Calculated properties

- gaseous Cr(CO)5(PF3): PBE0-D3(BJ) Cr-C distance (centre to ligand) 1.885 Å, Cr-P distance (centre to ligand) 2.204 Å, intrinsic atomic orbital charge on the central Cr 0.19 e, Bader charge on the central Cr 1.07 e
- gaseous CrCp2⁺, quartet, cation of: bis(cyclopentadienyl)chromium: ωB97X-D3(BJ) Cr-C distance (center to ligand) 2.198 Å, Cp-Cr-Cp angle 180 degrees